{"compound": "AuPtZrHf", "space_group": "P4mm", "method": "r²SCAN", "bulk modulus B [GPa]": 151}
{"compound": "W2S3Te", "space_group": "C2/m", "system": "freestanding sheet, 3-layer", "method": "rVV10", "hole conductivity effective mass (directional harmonic mean) [m_0]": 0.699}
{"compound": "Zn4Au3PdBa2", "space_group": "P-4m2", "system": "neutral Au vacancy (V_{Au}) (4-fold site), 30 atoms/cell", "method": "HSEsol", "mean density of states in a window of roughly ±0.4 eV centred on EF [states/eV per atom]": 0.399}
{"compound": "Mo3V3B4", "space_group": "C2", "system": "substitutional Nb impurity at the vanadium site (Nb_{V}) (6-fold site), sublattice concentration 1/9", "method": "r2SCAN+rVV10", "mean density of states in a window of roughly ±0.4 eV centred on EF [states/eV per atom]": 0.416}
{"compound": "Bi2OSF2(110) surface", "space_group": "Pmc21", "system": "3.4 Å thin film", "method": "r²SCAN", "ionisation energy [eV]": 6.28}
{"compound": "Sc4WRu5", "space_group": "P4/mmm", "method": "PBEsol", "formation energy from the elements [eV per atom]": -0.43}
{"compound": "Sn2S3 (tin sesquisulfide)", "system": "neutral Sn antisite on the S site (Sn_{S}) (3-fold site) in a sheet, 30 atoms/cell", "method": "PBEsol+D3(BJ)", "calculated ε(lowest unoccupied) − ε(highest occupied) [eV]": 0.156}
{"compound": "CoRu4", "system": "slab model of the (0001) surface, approximately 11 Å thick, {111} in cubic notation, with iron replacing the outermost ruthenium", "method": "r²SCAN", "remark": "doubtful", "electron work function [eV]": 4.67}
{"compound": "α-ZrSi", "space_group": "Pnma", "method": "LAK", "mean density of states in a window of roughly ±0.4 eV centred on EF [states/eV per atom]": 0.279}
{"compound": "CdZn2O3", "space_group": "Pm", "system": "N substituting for O (site 4 of 6), 8.33% N", "method": "r²SCAN", "cell length a [Å]": 5.819, "b-axis length [Å]": 3.283, "c-axis lattice parameter [Å]": 8.263, "⟨d⟩ from the doped site to its 4 NNs [Å]": 2.068, "lattice volume change on a per-atom basis [%]": 0.153}
{"compound": "Al2Te2BrI", "space_group": "Cm", "system": "substitutional P impurity at the Te site (P_{Te}) (site 1 of 2), sublattice concentration 1/12", "method": "r2SCAN+rVV10", "calculated largest energy gap near the Fermi level [eV]": 2.223, "calculated ε(lowest unoccupied) − ε(highest occupied) [eV]": 0.000}
{"compound": "scheelite-type BaWO4", "space_group": "I41/a", "system": "Fe substituting for W, 1 in 4", "method": "HSE06", "calculated largest energy gap near the Fermi level [eV]": 3.664, "calculated ε(lowest unoccupied) − ε(highest occupied) [eV]": 3.664, "total spin moment ms of the cell [μ_B]": 2, "max. atomic spin moment ms [μ_B]": 1.500}
{"compound": "Sr2SnO4 (strontium orthostannate)", "space_group": "Pbam", "system": "neutral Sn vacancy (V_{Sn}), 28 atoms/cell", "method": "GW (G0W0@HSE06)", "calculated ε(lowest unoccupied) − ε(highest occupied) [eV]": 2.530}
{"compound": "RuYP", "space_group": "P-62m", "system": "neutral P vacancy (V_{P}) (next to 3 Ru and 6 Y), 27 atoms/cell", "method": "HSE06", "mean density of states in a window of roughly ±0.4 eV centred on EF [states/eV per atom]": 0.340}
{"compound": "W7Mo5", "space_group": "C2/m", "system": "(100) surface, 6.7 Å film", "method": "EAM (force field)", "specific surface energy [J m⁻²]": 2.34}
{"compound": "Mg3Si2", "space_group": "P4/mbm", "method": "LAK", "mean density of states in a window of roughly ±0.4 eV centred on EF [states/eV per atom]": 0.249}
{"compound": "V4C2PS", "space_group": "P-6m2", "system": "substitutional N impurity at the C site (N_{C}), sublattice concentration 1/8", "method": "HSE06", "energy of substitution [eV]": -0.53}
{"compound": "SnIn3Au3", "space_group": "R-3", "system": "substitutional Ge impurity at the Sn site (Ge_{Sn}), sublattice concentration 1/4", "method": "r²SCAN", "mean density of states in a window of roughly ±0.4 eV centred on EF [states/eV per atom]": 0.369}
{"compound": "Mn7Co", "space_group": "Fm-3m", "system": "Cu substituting for Co, 1 in 4", "method": "PBEsol+DMFT", "long-time d-shell moment in the paramagnet (maximum over sites) [μ_B]": 0.725, "largest instantaneous d-electron local moment [μ_B]": 2.147}
{"compound": "Sn2ZrO6", "space_group": "P-31m", "method": "HSE06", "calculated largest energy gap near the Fermi level [eV]": 5.015, "calculated ε(lowest unoccupied) − ε(highest occupied) [eV]": 5.015}
{"compound": "Mg5ZnGa4", "space_group": "P4/mmm", "system": "neutral Ga vacancy (site 2 of 2), 40-atom cell", "method": "r²SCAN", "mean density of states in a window of roughly ±0.4 eV centred on EF [states/eV per atom]": 0.335}
{"compound": "AgAu5Pd2", "space_group": "Pbam", "system": "substitutional Cd impurity at the Ag site (Cd_{Ag}), sublattice concentration 1/4", "method": "HSE06", "mean density of states in a window of roughly ±0.4 eV centred on EF [states/eV per atom]": 0.231}
{"compound": "Co4IrZr", "space_group": "F-43m", "system": "substitutional Rh impurity at the Co site (Rh_{Co}), sublattice concentration 1/16", "method": "PBEsol+DMFT", "long-time d-shell moment in the paramagnet (maximum over sites) [μ_B]": 0.699, "largest instantaneous d-electron local moment [μ_B]": 1.572}
{"compound": "GeSi2C2Sn", "space_group": "P1", "system": "neutral C vacancy (V_{C}) (site 1 of 3), 24-atom supercell, referenced to the pure elements", "method": "r²SCAN", "formation energy [eV]": -0.84}
{"compound": "InCuAuPt", "space_group": "I-4m2", "method": "PBEsol", "average volume per atom [Å³/atom]": 15.8}
{"compound": "VAg2KO4(100) surface", "space_group": "I-42m", "system": "11.6 Å thin film", "method": "r2SCAN+D3(BJ)-ATM", "ionisation energy [eV]": 5.44}
{"compound": "BiAu(110) surface", "space_group": "Fm-3m", "system": "10.3 Å thin film", "method": "v2-sregTM", "mean density of states in a window of roughly ±0.2 eV centred on EF [states/eV per atom]": 0.613}
{"compound": "WNb2", "system": "slab model of the (001) surface, thickness ~10 Å, Ta replacing the outermost Nb atoms", "method": "vdW-DF", "mean density of states in a window of roughly ±0.2 eV centred on EF [states/eV per atom]": 1.135}
{"compound": "CuPdMg3", "space_group": "Cmcm", "method": "MS-PBEl", "mean density of states in a window of roughly ±0.2 eV centred on EF [states/eV per atom]": 0.333}
{"compound": "Al2Ga6N3As5", "space_group": "P1", "system": "neutral native As interstitial (As_{i}), 32-atom supercell, referenced to the pure elements", "method": "PET-OMat-S (machine-learned potential)", "formation energy [eV]": 2.26}
{"compound": "Sr2IrGe", "space_group": "Amm2", "system": "(110) surface, 9.5 Å film", "method": "r²SCAN", "⟨dNN⟩ [Å]": 2.736, "slab thickness d between the centres of the outermost atoms [Å]": 7.987, "separation of the closest pair of atoms [Å]": 2.360}
{"compound": "WNb6CN6", "space_group": "P3m1", "system": "substitutional Ta impurity at the Nb site (Ta_{Nb}) (site 2 of 6), x_Ta = 5.56%", "method": "PBEsol+DMFT", "long-time d-shell moment in the paramagnet (maximum over sites) [μ_B]": 0.087, "largest instantaneous d-electron local moment [μ_B]": 1.619}